First-principles data

| formula | case | theory | shortest distance from the molecule's Cl to the surface's Ru [Å] | shortest distance from the molecule's Mo to the surface's Ru [Å] | z(Mo, precursor) − z(top heavy atom, undisturbed layer) [Å] | Bader charge of the adsorbate [e] |
|---|---|---|---|---|---|---|
| bare Ru(0001) | MoCl5 adsorbed on a full inhibitor layer of aniline (bound by aniline → C6H6N* + ½ H2; 1.9 per nm²), less one molecule per cell,, 1.57 nm² cell | r²SCAN+rVV10 | 2.40 | 2.49 | 0.0 | -1.26 |